Calculated properties

formula & space group & case & functional & remark & substitutional energy [eV] \\
\hline
Mg$_2$GeSiN$_4$ & P2$_1$ & Sb dopant on a Si site (SbSi), 1 out of 4 & MACE-MPA-0 (machine-learned potential) & - & 4.4 \\
LaBiO$_2$I$_2$ & - & As dopant on a Bi site (AsBi) in a sheet, 1 out of 4 & PET-MAD-S 1.6 (machine-learned potential) & - & 1.1 \\
willemite-II Si$_3$N$_4$ & - & C dopant on a N site (CN), 1 out of 16 & SevenNet-0 (machine-learned potential) & - & 3.3 \\
intermetallic LaAg$_2$ & Imma & Cd dopant on an Ag site (CdAg), 1 out of 16 & PET-MAD-S 1.6 (machine-learned potential) & - & -0.2 \\
aluminum selenide (Al$_2$Se$_3$) & R3 & Sb dopant on a Se site (SbSe) (site 2 of 4), 1 out of 24 & SevenNet-0 (machine-learned potential) & - & 1.4 \\
intermetallic PtNiAl$_2$ & I4/mmm & Au dopant on a Pt site (AuPt), 1 out of 8 & AM05 & doubtful: it includes the strain energy of another functional's geometry & 1.4 \\
Cd2HgSTe2 & P3m1 & Bi substituting for Te (next to 1 Cd and 3 Hg), 1 in 8 & DFT-r2SCAN & - & 1.3 \\
Ni$_2$GeO$_4$ & Fd-3m & Ga dopant on a Ge site (GaGe), 1 out of 4 & DFT-PBEsol & - & -0.2 \\
intermetallic TaMoCo$_6$ & P4/mmm & Re dopant on a Mo site (ReMo), 1 out of 4 & DFT-PBE & - & 0.1 \\
intermetallic FeCo$_3$ & P-6m2 & Pt dopant on a Fe site (PtFe), 1 out of 9 & MACE-MPA-0 (machine-learned potential) & - & -0.5 \\
B2 NiAl & Pm-3m & Zn substituting for Al, 1 in 16 & DFT-PBE & doubtful: it includes the strain energy of another functional's geometry & 0.8 \\
TiSnS4 & P2/m & Nb substituting for Ti, 1 in 4 & DFT-r2SCAN & doubtful: it includes the strain energy of another functional's geometry & 0.7 \\